DFT results

1. MgCdCl₄ (magnesium cadmium chloride), nanosheet: DFT (PBEsol) mean distance to the nearest neighbour 2.529 Å, height between the outermost atoms 2.853 Å, lattice constant a 3.707 Å, lattice constant b 6.455 Å, mean distance from the Cl site to its 3 nearest neighbours 2.567 Å